Relaxed structures from a DFT study of a Ge dangling bond (backed by two Ge and one O) near the interface of GeO2 on Ge(001)

They can include metastable forms and reference structures, such as a clean host or a free molecule. Learned potentials proposed many of the starting structures, and made any amorphous part.

A reaction's end (FGe124H6O63, net moment 1 μB), relaxed in r2SCAN:
194
Lattice="11.3532 0 0 0 11.3532 0 0.4811 -0.3806 28.5721" pbc="T T T"
O 5.039 4.756 0.137
H 4.278 9.346 0.053
O 5.728 0.634 0.541
O 3.138 2.844 0.841
O 8.581 8.261 0.81
H 11.123 5.446 0.998
Ge 7.156 1.381 1.308
Ge 2.014 7.451 1.317
Ge 9.755 9.506 1.348
Ge 1.956 1.661 1.459
Ge 4.266 4.025 1.544
Ge 10.166 4.388 1.543
Ge 3.845 9.195 1.49
Ge 7.459 7.136 1.668
Ge 0.193 8.43 2.682
Ge 3.055 11.204 2.72
Ge 8.582 11.226 2.654
Ge 0.178 2.785 2.761
Ge 2.951 5.662 2.76
Ge 5.738 8.392 2.843
Ge 5.907 2.801 2.858
Ge 8.753 5.635 3.044
Ge 10.069 1.299 4.081
Ge 4.492 1.275 4.177
Ge 1.561 4.227 4.197
Ge 1.528 9.915 4.156
Ge 7.188 9.89 4.174
Ge 7.269 4.2 4.313
Ge 4.414 6.943 4.268
Ge 10.229 7.082 4.282
Ge 3.039 2.764 5.539
Ge 0.126 -0.05 5.585
Ge 8.73 2.734 5.597
Ge 2.984 8.464 5.569
Ge 8.695 8.503 5.574
Ge 5.872 -0.064 5.671
Ge 0.229 5.627 5.691
Ge 5.837 5.591 5.706
Ge 1.591 1.373 6.963
Ge 7.316 1.354 7.045
Ge 10.132 4.181 7.02
Ge 7.301 7.066 7.005
Ge 4.422 9.853 7.01
Ge 10.094 9.896 7.037
Ge 4.426 4.148 7.056
Ge 1.644 7.056 7.062
Ge 3.014 -0.046 8.389
Ge 0.216 2.785 8.431
Ge 8.716 5.634 8.405
Ge 0.192 8.471 8.437
Ge 5.876 8.465 8.431
Ge 8.719 -0.039 8.486
Ge 5.894 2.77 8.451
Ge 3.053 5.623 8.469
Ge 4.45 1.344 9.816
Ge 7.318 4.227 9.826
Ge 10.133 7.039 9.836
Ge 1.627 9.899 9.829
Ge 10.162 1.386 9.871
Ge 1.621 4.203 9.861
Ge 4.5 7.037 9.868
Ge 7.28 9.889 9.861
Ge 3.077 2.784 11.248
Ge 3.078 8.5 11.243
Ge 0.239 -0.041 11.272
Ge 5.847 -0.045 11.269
Ge 8.756 2.855 11.26
Ge 0.196 5.624 11.266
Ge 5.923 5.614 11.283
Ge 8.725 8.47 11.252
Ge 7.274 1.446 12.589
Ge 1.653 7.064 12.601
Ge 1.686 1.366 12.669
Ge 4.51 4.172 12.679
Ge 10.162 4.236 12.745
Ge 7.342 7.042 12.677
Ge 4.458 9.906 12.728
Ge 10.156 9.894 12.65
Ge 8.705 0.055 13.952
Ge 3.079 5.64 14.011
Ge 0.266 8.463 14.046
Ge 0.303 2.786 14.097
Ge 5.921 8.46 14.081
Ge 3.063 0.002 14.19
Ge 5.916 2.769 14.164
Ge 8.755 5.694 14.174
Ge 10.181 1.352 15.412
Ge 4.427 7.075 15.447
Ge 7.363 9.952 15.365
Ge 1.733 4.234 15.466
Ge 7.334 4.239 15.544
Ge 10.267 7.076 15.547
Ge 1.603 9.904 15.527
Ge 4.561 1.305 15.66
Ge 9.244 9.022 16.587
Ge 11.011 10.829 16.744
Ge 9.138 3.103 16.758
Ge 3.363 3.092 16.926
O 10.196 4.47 16.948
Ge 5.696 5.52 16.859
Ge 0.36 5.613 16.944
Ge 2.794 8.249 16.883
Ge 5.887 11.023 16.963
O 1.535 7.121 17.364
O 4.542 4.312 17.474
H 6.696 0.459 18
O 6.392 6.45 18.198
O 8.483 8.705 18.157
O 8.7 2.28 18.27
O 11.21 0.085 18.402
O 2.564 2.485 18.388
Ge 4.432 9.521 18.35
F 0.752 5.037 18.548
O 3.779 10.944 19.201
O 6.845 3.91 19.507
O 10.587 7.205 19.516
O 1.174 9.249 19.528
O 5.302 8.637 19.638
Ge 9.23 8.306 19.688
Ge 8.353 3.03 19.802
H 1.975 6.633 19.823
Ge 6.312 7.215 19.78
Ge 11.358 10.513 19.881
Ge 2.691 2.954 20.071
Ge 0.871 7.602 20.104
O 9.724 4.006 20.248
O 3.91 4.199 20.183
O 9.835 9.794 20.395
O 7.871 7.589 20.503
Ge 5.571 4.351 20.653
Ge 4.004 0.123 20.842
O 1.269 3.646 20.764
O 0.579 0.309 21.039
O 8.067 1.81 21.014
O 5.699 6.065 20.968
O 3.108 1.588 21.067
O 5.685 0.478 21.212
Ge 11.021 3.794 21.405
O 0.75 7.856 21.855
O 3.48 10.172 21.869
Ge 6.601 1.762 21.968
O 5.871 3.356 22.059
O 10.943 5.252 22.329
O 10.655 2.438 22.439
Ge 11.392 0.864 22.602
O 5.604 8.316 22.627
Ge 11.575 6.704 23.032
O 10.234 -0.272 23.209
Ge 4.37 9.463 23.182
O 7.023 1.419 23.613
O 1.393 0.933 23.706
O 3.379 2.938 23.672
O 10.188 7.452 23.807
O 7.52 6.261 23.883
Ge 5.981 7.107 23.861
O 4.511 6.113 24.05
H 3.815 3.706 24.064
O 1.54 6.296 24.13
O 3.149 8.645 24.129
O 5.014 10.796 24.116
Ge 6.574 0.044 24.579
Ge 2.078 2.261 24.604
O 7.925 10.287 24.552
Ge 3.071 6.982 24.65
O 0.853 3.486 24.839
Ge 9.038 6.588 24.792
Ge 9.54 10.982 24.815
O 9.902 5.136 25.246
O 5.92 8.214 25.238
H 9.521 0.953 25.555
O 10.344 9.705 25.681
Ge 11.207 4.267 26.02
O 2.738 1.597 26.085
O 6.435 0.657 26.22
O 8.579 7.519 26.206
O 3.061 6.829 26.396
O 1.617 10.246 26.451
Ge 6.946 7.999 26.621
O 10.408 2.961 26.886
Ge 11.484 9.467 26.945
O 11.753 7.747 27.046
Ge 2.604 0.182 27.076
O 0.878 5.092 27.191
O 6.221 6.628 27.422
O 4.159 10.799 27.409
Ge 1.691 6.636 27.491
O 6.832 9.479 27.538
Ge 5.895 10.982 27.515
O 8.12 4.4 27.653
Ge 9.325 3.243 28.241
O 1.764 0.629 28.545
O 8.552 1.682 28.527
Ge 6.928 5.413 28.477
O 10.823 9.984 28.487

A reaction's end (FGe124H6O63, net moment 1 μB), relaxed in HSE06:
194
Lattice="11.3532 0 0 0 11.3532 0 0.4811 -0.3806 28.5721" pbc="T T T"
O 5.004 4.839 0.137
H 4.323 9.295 0.069
O 5.807 0.549 0.578
O 8.573 8.239 0.814
O 3.153 2.831 0.851
H 11.154 5.434 1.032
Ge 7.207 1.356 1.324
Ge 2.027 7.426 1.297
Ge 9.76 9.475 1.326
Ge 1.963 1.652 1.449
Ge 4.274 4.028 1.526
Ge 10.184 4.366 1.536
Ge 3.851 9.167 1.501
Ge 7.448 7.114 1.661
Ge 0.188 8.391 2.661
Ge 3.039 11.178 2.714
Ge 8.6 11.188 2.662
Ge 0.172 2.749 2.76
Ge 5.907 2.78 2.833
Ge 2.938 5.633 2.758
Ge 5.728 8.352 2.862
Ge 8.734 5.595 3.027
Ge 10.063 1.265 4.093
Ge 4.478 1.254 4.161
Ge 1.543 4.197 4.197
Ge 1.511 9.877 4.151
Ge 7.177 9.86 4.174
Ge 7.251 4.166 4.314
Ge 4.388 6.909 4.282
Ge 10.207 7.047 4.267
Ge 3.013 2.725 5.531
Ge 8.7 2.691 5.6
Ge 2.951 8.425 5.578
Ge 8.668 8.459 5.566
Ge 0.103 11.255 5.59
Ge 5.806 5.543 5.71
Ge 0.19 5.585 5.681
Ge 5.843 11.256 5.659
Ge 1.56 1.335 6.963
Ge 10.091 4.144 7.026
Ge 7.262 7.029 7.004
Ge 4.389 9.825 7.013
Ge 10.055 9.849 7.041
Ge 7.275 1.313 7.053
Ge 4.387 4.1 7.062
Ge 1.593 7.008 7.067
Ge 2.967 -0.087 8.39
Ge 0.172 2.739 8.428
Ge 8.659 5.589 8.404
Ge 5.83 8.421 8.43
Ge 11.485 8.415 8.441
Ge 8.666 -0.096 8.485
Ge 5.838 2.713 8.461
Ge 2.996 5.564 8.466
Ge 4.381 1.301 9.844
Ge 7.25 4.186 9.83
Ge 1.575 9.842 9.821
Ge 10.111 1.334 9.864
Ge 1.569 4.144 9.88
Ge 4.431 6.992 9.857
Ge 10.059 6.988 9.854
Ge 7.225 9.837 9.883
Ge 8.693 2.8 11.232
Ge 3.006 8.438 11.238
Ge 5.762 -0.115 11.276
Ge 11.536 -0.105 11.25
Ge 3.005 2.726 11.295
Ge 5.819 5.556 11.272
Ge 11.485 5.574 11.261
Ge 8.646 8.407 11.287
Ge 7.184 1.41 12.554
Ge 1.578 7.013 12.618
Ge 1.609 1.266 12.703
Ge 4.407 4.162 12.731
Ge 10.105 4.166 12.722
Ge 7.201 6.982 12.691
Ge 10.115 9.841 12.654
Ge 4.366 9.825 12.753
Ge 8.614 -0.007 13.866
Ge 5.833 2.723 14.132
Ge 11.575 2.71 14.081
Ge 2.939 5.604 14.081
Ge 8.653 5.607 14.093
Ge 5.765 8.366 14.143
Ge 11.571 8.413 14.076
Ge 2.979 -0.116 14.239
Ge 7.286 9.895 15.282
Ge 10.053 1.281 15.352
Ge 1.605 4.148 15.53
Ge 7.263 4.183 15.517
Ge 10.124 7.014 15.464
Ge 4.472 1.274 15.625
Ge 4.256 7.002 15.62
Ge 1.528 9.794 15.688
Ge 9.143 8.975 16.513
Ge 10.866 10.788 16.695
Ge 8.942 2.919 16.769
Ge 6.006 -0.187 16.866
Ge 3.325 3.032 16.929
Ge 5.648 5.427 16.86
Ge 11.306 5.38 16.9
Ge 2.969 8.462 17.235
O 10.063 4.182 17.267
O 4.67 4.072 17.451
H 6.9 0.668 17.763
O 8.423 8.79 18.132
O 6.379 6.397 18.157
O 10.809 0.154 18.328
O 8.479 2.174 18.307
O 2.605 2.38 18.406
F 2.292 5.141 18.383
Ge 4.738 9.735 18.377
H 2.263 6.112 18.527
O 2.103 7.507 18.609
O 10.698 7.488 19.33
O 3.998 11.055 19.276
O 6.836 3.937 19.598
Ge 9.2 8.381 19.628
O 5.523 8.702 19.587
Ge 6.37 7.184 19.715
O 1.093 9.758 19.7
Ge 8.304 3.003 19.823
Ge 0.936 8.039 19.842
Ge 11.058 10.809 19.892
Ge 2.661 2.93 20.058
O 9.722 3.939 20.165
O 3.945 4.069 20.311
O 7.973 7.442 20.405
O 1.191 3.697 20.55
O 9.711 9.833 20.465
Ge 5.578 4.387 20.737
Ge 4.01 0.213 20.928
O 5.651 6.12 20.913
O 11.477 0.727 20.964
O 2.894 1.527 21.07
O 8.076 1.877 21.132
Ge 11.011 3.857 21.33
O 5.629 0.703 21.352
O 1.235 7.593 21.492
O 3.554 10.209 21.908
Ge 6.63 1.898 22.114
O 10.936 5.401 22.088
O 5.978 3.519 22.199
O 10.699 2.722 22.609
O 5.704 8.381 22.593
Ge 11.261 1.078 22.658
Ge 0.436 6.715 22.795
Ge 4.459 9.479 23.195
O 10.118 -0.056 23.264
O 3.428 2.861 23.641
O 10.452 7.526 23.619
O 1.321 0.988 23.675
O 7.04 1.5 23.742
O 7.717 6.397 23.718
Ge 6.131 7.15 23.783
O 1.73 6.262 23.875
H 3.94 3.565 24.05
O 4.686 6.129 23.982
O 3.268 8.613 24.127
O 5.08 10.803 24.145
Ge 2.123 2.234 24.598
Ge 9.246 6.702 24.615
Ge 3.204 6.928 24.561
O 7.96 10.351 24.638
Ge 6.601 0.091 24.655
Ge 9.562 -0.304 24.905
O 1.002 3.526 24.912
O 10.062 5.239 25.119
O 6.053 8.211 25.18
O 10.489 9.761 25.599
H 9.553 0.964 25.735
O 2.813 1.508 26.023
Ge 11.246 4.295 25.994
O 8.737 7.606 26.033
O 6.438 0.658 26.297
O 3.082 6.687 26.287
Ge 7.103 8 26.538
O 1.705 10.197 26.492
O 10.377 3.007 26.807
Ge 11.547 9.444 26.917
O 0.487 7.735 26.959
Ge 2.669 0.152 27.088
O 0.857 5.103 27.216
O 6.405 6.599 27.291
Ge 1.749 6.611 27.442
O 6.9 9.441 27.498
O 4.209 10.776 27.466
Ge 5.945 10.926 27.558
O 8.109 4.333 27.682
Ge 9.357 3.22 28.224
Ge 6.947 5.406 28.448
O 10.834 9.913 28.444
O 1.795 0.656 28.51
O 8.622 1.652 28.554

A reaction's end (FGe124H6O63, net moment 1 μB), relaxed in HSE06:
194
Lattice="11.3532 0 0 0 11.3532 0 0.4811 -0.3806 28.5721" pbc="T T T"
H 4.32 9.314 0.073
O 5.004 4.837 0.15
O 5.803 0.544 0.566
O 8.577 8.242 0.82
O 3.15 2.829 0.862
H 11.157 5.43 1.036
Ge 7.199 1.35 1.32
Ge 2.028 7.426 1.285
Ge 9.764 9.477 1.336
Ge 1.962 1.65 1.463
Ge 4.272 4.026 1.537
Ge 10.183 4.364 1.536
Ge 3.85 9.171 1.504
Ge 7.451 7.116 1.662
Ge 0.192 8.387 2.664
Ge 3.039 11.177 2.727
Ge 8.595 11.188 2.666
Ge 0.17 2.75 2.768
Ge 5.906 2.773 2.838
Ge 2.935 5.636 2.76
Ge 5.729 8.354 2.863
Ge 8.736 5.595 3.031
Ge 10.061 1.264 4.097
Ge 4.479 1.253 4.173
Ge 1.542 4.199 4.203
Ge 1.511 9.873 4.158
Ge 7.177 9.859 4.181
Ge 7.251 4.164 4.316
Ge 4.388 6.91 4.283
Ge 10.21 7.044 4.275
Ge 3.012 2.728 5.54
Ge 8.7 2.69 5.605
Ge 2.953 8.424 5.585
Ge 8.669 8.459 5.574
Ge 0.101 11.254 5.595
Ge 5.805 5.543 5.712
Ge 0.193 5.584 5.695
Ge 5.846 11.254 5.67
Ge 1.558 1.334 6.969
Ge 10.09 4.139 7.034
Ge 7.262 7.028 7.01
Ge 4.391 9.822 7.022
Ge 10.056 9.849 7.05
Ge 7.279 1.312 7.063
Ge 4.387 4.105 7.071
Ge 1.601 7.009 7.078
Ge 2.967 -0.088 8.396
Ge 0.169 2.734 8.439
Ge 8.66 5.588 8.41
Ge 5.831 8.419 8.442
Ge 11.489 8.415 8.448
Ge 8.669 -0.095 8.499
Ge 5.84 2.717 8.465
Ge 3.003 5.569 8.486
Ge 4.382 1.304 9.843
Ge 7.251 4.188 9.838
Ge 1.578 9.841 9.83
Ge 10.114 1.329 9.887
Ge 1.563 4.148 9.886
Ge 4.44 6.995 9.886
Ge 10.065 6.986 9.858
Ge 7.228 9.833 9.893
Ge 8.691 2.806 11.246
Ge 5.764 -0.11 11.275
Ge 11.541 -0.119 11.27
Ge 3.002 2.73 11.289
Ge 5.84 5.558 11.299
Ge 11.483 5.575 11.277
Ge 3.005 8.446 11.26
Ge 8.654 8.398 11.292
Ge 7.181 1.412 12.56
Ge 1.571 7.016 12.639
Ge 1.618 1.268 12.704
Ge 4.396 4.164 12.726
Ge 10.093 4.179 12.744
Ge 7.238 6.976 12.724
Ge 10.12 9.816 12.671
Ge 4.372 9.845 12.762
Ge 8.621 -0.013 13.855
Ge 5.811 2.725 14.125
Ge 11.561 2.697 14.067
Ge 2.955 5.621 14.089
Ge 5.778 8.375 14.128
Ge 11.569 8.399 14.125
Ge 8.675 5.613 14.177
Ge 2.981 -0.097 14.259
Ge 10.057 1.26 15.347
Ge 7.298 9.895 15.269
Ge 1.638 4.102 15.492
Ge 7.216 4.166 15.531
Ge 4.273 7.045 15.608
Ge 10.149 7.023 15.594
Ge 4.496 1.276 15.656
Ge 1.549 9.801 15.697
Ge 9.143 9.023 16.558
Ge 8.882 2.862 16.737
Ge 10.901 10.802 16.718
Ge 11.301 5.228 16.837
Ge 6.024 -0.21 16.879
Ge 5.63 5.468 16.866
Ge 3.322 3.036 16.954
O 9.96 4.171 17.192
Ge 2.96 8.445 17.237
O 4.499 4.25 17.493
H 6.919 0.647 17.77
O 6.406 6.406 18.16
O 8.351 8.943 18.15
O 10.877 0.174 18.346
O 8.47 2.123 18.291
O 2.51 2.509 18.433
F 0.611 5.345 18.436
Ge 4.723 9.725 18.369
O 2.097 7.456 18.476
O 10.636 7.601 19.127
O 4.01 11.078 19.252
O 6.851 3.907 19.565
Ge 9.187 8.476 19.605
O 5.518 8.707 19.588
O 1.135 9.693 19.642
Ge 6.396 7.207 19.715
Ge 0.921 7.957 19.676
Ge 8.324 2.973 19.8
Ge 11.15 10.782 19.893
Ge 2.684 2.976 20.106
O 9.781 3.861 20.104
O 3.958 4.151 20.244
O 7.995 7.499 20.39
O 9.752 9.882 20.476
O 1.268 3.74 20.726
Ge 5.603 4.39 20.706
Ge 4.05 0.211 20.912
O 5.748 6.112 20.927
O 11.624 0.672 20.98
O 3.002 1.575 21.082
O 8.094 1.875 21.13
H 3.518 7.276 21.109
O 5.682 0.645 21.344
Ge 11.006 3.83 21.339
O 1.077 7.522 21.358
O 3.552 10.227 21.895
Ge 6.641 1.882 22.096
O 10.822 5.344 22.139
O 5.949 3.486 22.156
O 10.672 2.656 22.58
O 5.696 8.392 22.584
Ge 11.311 1.043 22.654
Ge 11.711 6.698 22.725
Ge 4.449 9.489 23.184
O 10.187 -0.117 23.25
O 10.403 7.523 23.59
O 1.36 1.007 23.69
O 7.032 1.512 23.735
O 3.441 2.903 23.677
O 7.677 6.376 23.704
O 1.684 6.292 23.79
Ge 6.097 7.14 23.761
O 4.639 6.131 23.933
H 3.929 3.63 24.075
O 3.244 8.628 24.104
O 5.072 10.806 24.145
Ge 3.153 6.935 24.502
Ge 6.599 0.095 24.64
Ge 2.126 2.271 24.614
Ge 9.209 6.693 24.591
O 7.957 10.356 24.594
Ge 9.564 -0.311 24.873
O 0.98 3.55 24.898
O 10.022 5.239 25.124
O 6.014 8.188 25.169
O 10.44 9.757 25.637
H 9.548 0.979 25.669
Ge 11.22 4.305 25.986
O 8.702 7.596 26.011
O 2.794 1.558 26.059
O 3.037 6.671 26.227
O 6.445 0.655 26.287
Ge 7.072 7.988 26.521
O 1.674 10.244 26.469
O 10.369 3.008 26.805
Ge 11.537 9.466 26.926
O 0.485 7.76 26.97
Ge 2.657 0.175 27.089
O 0.822 5.119 27.213
O 6.384 6.596 27.301
Ge 1.737 6.615 27.419
O 4.197 10.786 27.45
O 6.876 9.434 27.477
Ge 5.935 10.926 27.543
O 8.104 4.332 27.689
Ge 9.353 3.218 28.224
O 1.795 0.646 28.529
Ge 6.943 5.407 28.453
O 10.845 9.928 28.466
O 8.62 1.65 28.558
